Computed values

harmonic transition-state theory on RPBE//rev-vdW-DF2 predicts that bond cleavage in CH3NH* yielding CH2NH* and H* on the Mo/N-terminated (001) facet of β-phase Mo2N has a log10 k_f(200 °C) in s⁻¹ of 3.5, a log10 k_f(300 °C) in s⁻¹ of 5.0, a log10 k_f(400 °C) in s⁻¹ of 6.1 and a lg(k_rev/s⁻¹) at 300 °C, site-normalised, unit coverages of 3.2. r²SCAN predicts that an In atom (bonded to 6 O; 3.99 Å from the defect) at an O vacancy holding two H (charge 0; as two H on metals; the missing O was bonded to 1 In and 2 Ga; nearest metals Ga at 1.6 Å, In at 2.2 Å, Ga at 2.5 Å, Zn at 2.9 Å and Ga at 3.6 Å) in amorphous InGaZnO4 of low density (5.53 g/cm³) (remark: such values missed their lab check, which had only other elements; a learned potential made the glass) has a ¹¹⁵In C_Q of 215 MHz and a quadrupole asymmetry parameter η of 0.34. r2SCAN+rVV10 gives the etch step (*O)SiF3 + HF(g) → *OH + SiF4(g) (HF breaking the last Si-O back bond; once the site has reacted with 1 HF) on amorphous SiO2 with 4.1 × 10¹⁴ F atoms/cm² (at the Si atom initially coordinated to three F at 1.56, 1.57 and 1.57 Å and one O at 1.61 Å, breaking the 1.61 Å bond, 1.45 nm² supercell) (remark: one patch of a glass that a learned potential made; one site of one small amorphous model; the surface is metastable, as it has a lower form) a Δμ_⊥ per cell (initial surface → TS, outward positive) of -0.02 e Å and a shift in the out-of-plane dipole per cell relative to the pre-step surface (positive toward vacuum, after reaction and loss of any volatile product) of -0.12 e Å. PBE0-D3(BJ) predicts that gaseous PMe2(NMe2) has a shortest P-C distance, centre to ligand of 1.834 angstrom, a r_max(P–C), central atom to ligand of 1.845 angstrom, a P-N internuclear separation (center-ligand) of 1.705 angstrom, a q_IAO of the central P of 0.70 e and a q(P) of the central atom from Bader analysis of 1.77 e. ωB97M-V//ωB97X-D3(BJ) gives the BBr2⁺ + Br + 2e⁻ channel in electron ionization of gaseous BBr3 (remark: not checked against measurements) a thermochemical threshold at 0 K of 11.26 eV. HSE06-D3(BJ)//r2SCAN+rVV10 gives the reaction [C8H17O3P]H* + RuO4 → [C8H17O3P]ORuO2(OH)* at a full inhibitor layer of octylphosphonic acid (bound by OctPO3H2 + NH2* → PC8H18O3* + NH3; 4.3 per nm²) on amorphous Si3N4 surface with 4.3 NH2 nm⁻² and 4.3 NH nm⁻² (supercell area of 1.16 nm²) (remark: not checked against measurements; its edge-sharing tetrahedra may be unusually reactive; one patch of a glass that a learned potential made; the slab has a lower form) an E(adsorbed products) − E(separated reactants) of -2.27 eV. PBE0-D3(BJ)/SMD//B3LYP-D4 with no outer waters gives the aqueous conversion of [AsO2(HO2)2(OH)]²⁻ (trigonal bipyramidal, singlet, ligand bound by 2 O, protonated at O ×2) to [AsO2(HO2)(O2)]²⁻ (tetrahedral, singlet, ligand bound by 2 O, protonated at O) (balanced by liquid water; ligand, in any protonation state: peroxide) (remark: not checked against measurements) a change in standard Gibbs free energy at 25 °C of 0.2 kJ mol⁻¹. transition-state theory on r2SCAN+rVV10 predicts that tricarbonyl(cycloheptatriene)molybdenum adsorbed on a full inhibitor layer of aniline (bound by aniline → C6H6N* + ½ H2; 2.0 per nm²) on pristine W(110) (supercell area of 1.48 nm²) (remark: not checked against measurements; with estimated vibrations) has an activation energy for molecular desorption from the Arrhenius equation at 250 °C of 1.45 eV, a log10 of the prefactor of molecular desorption in s⁻¹ at 250 °C of 21.6, a log10 of the rate constant for non-dissociative desorption in s⁻¹ at 150 °C of 4.3, a log10 of the rate constant for non-dissociative desorption in s⁻¹ at 250 °C of 7.6 and a log10 of the rate constant for non-dissociative desorption in s⁻¹ at 350 °C of 9.9. B2GP-PLYP-D3(BJ)//ωB97X-D3(BJ) gives the reaction GaOBr(g) + e⁻ → GaBr⁻(g) + O(g) (remark: not checked against measurements) a thermochemical threshold at 0 K of 2.92 eV. rev-vdW-DF2//r2SCAN+rVV10 gives the reaction HfCp2Cl2 → Hf(C5H5)2Cl* + Cl* (HfCp2Cl2 = dichlorobis(cyclopentadienyl)hafnium) on amorphous Ta2O5 with 4.7 OH per nm² (1.27 nm² cell) (remark: not checked against measurements; one patch of a glass that a learned potential made; the slab has a lower form) an E(adsorbed products) − E(separated reactants) of -1.17 eV. r2SCAN+rVV10//rev-vdW-DF2 gives atomic P adsorbed on Ru(0001) (remark: the same calculation in rev-vdW-DF2 missed its lab check) a ΔE_form (ref. PH3(g) and H2(g)) of -2.41 eV. RPBE + a wind-force scattering model predicts that the jump of one host Si atom into a neighboring Si vacancy in TiSi2 (space group Fddd) (2.52 Å jump with fractional vector 0.25, 0.07, 0.25, with a the shortest axis and c the longest) (remark: the same calculation in r2SCAN missed its lab check; its sign is often wrong in transition metals) has a wind effective charge–resistivity product K for current along the hop direction (negative if the atom is pushed with the electrons) of -43 micro-ohm cm.